Simulation summary

We ran B3LYP-D4/C-PCM on the second intermediate in In–Sb bond cleavage of InCl₂(H₂O)-SbH₂ (InSb cluster model) by HCl in water (3 further explicit waters, etchant at 1 mol/L, its parts already together, a path on which the metal first binds the new group; at this point: with the bond whole and a new group other than water on the metal) and found that its In–Sb(leaving group) distance is 3.035 angstrom.